Calculated properties

formula & system & method & DOS near E$_{F}$ (about ±0.2 eV) [states/eV per atom] & mean Fermi speed [10⁵ m/s] \\
\hline
CdI2-type platinum(IV) selenide & (0001) plane strained biaxially by -2.25% & r²SCAN & 0.183 & 4.323 \\